Calculated properties

Fe5CaO7 [Cmcm, #63] by r2SCAN+U → average partial charge on calcium by Bader partitioning 1.56 e, average partial charge on iron by Bader partitioning 1.60 e, average partial charge on oxygen by Bader partitioning -1.37 e
TaLa5N6 [C2/m, #12] by DFT (r2SCAN) → average partial charge on lanthanum by Bader partitioning 1.64 e, average partial charge on tantalum by Bader partitioning 2.45 e, average partial charge on nitrogen by Bader partitioning -1.78 e
PdCu2Tl3F9 [C2, #5] by r2SCAN+U → average partial charge on thallium by Bader partitioning 0.89 e, average partial charge on copper by Bader partitioning 1.42 e, average partial charge on palladium by Bader partitioning 1.30 e, average partial charge on fluorine by Bader partitioning -0.76 e
La2SiO5 (lanthanum oxyorthosilicate) [P21/c, #14] by DFT (r2SCAN) → average partial charge on lanthanum by Bader partitioning 2.20 e, average partial charge on silicon by Bader partitioning 3.30 e, average partial charge on oxygen by Bader partitioning -1.54 e